With SG4, we obtain for the (100) surface of InBiS2 (space group P21/m) (12.5 Å film) (remark: doubtful) a work function of 4.39 eV.

Calculations on the (1 1 0) surface plane of cubic VCrMnGe (space group F-43m, #216) (8.1 Å film) with r²SCAN+rVV10 (remark: doubtful) yield a work function of 4.70 eV.

Calculations on the (0001) surface of Co3Al4 (space group R-3m) (12.8 Å film) with HSE yield a work function of 4.37 eV.

Calculations on the (11-20) surface plane of rhombohedral PtNi3 (space group R-3m, #166) (5.2 Å film) with GGA-PBEsol yield a work function of 4.87 eV.